Simulation summary

amorphous SiO2 with 4.1 OH per nm², (dimethylamino)trimethylsilane adsorbed, 1.45 nm² cell, gas at 10 Pa by transition-state theory on optB88-vdW//r²SCAN+rVV10 (remark: not checked against measurements; one patch of a glass that a learned potential made; the slab has a lower form) -> log10 of the equilibrium fractional coverage of the molecular (non-dissociated) precursor state at 250 °C, ignoring its reactions -2.4
non-crystalline Si3N4 with 4.3 surface NH2 and 4.3 surface NH per square nanometer, (dimethylamino)dimethyl(3,3,3-trifluoropropyl)silane adsorbed, 1.16 nm² cell, gas at 10 Pa by transition-state theory on optB88-vdW//r²SCAN+rVV10 (remark: not checked against measurements; one patch of a glass that a learned potential made; the slab has a lower form) -> log10 of the equilibrium fractional coverage of the molecular (non-dissociated) precursor state at 250 °C, ignoring its reactions -5.4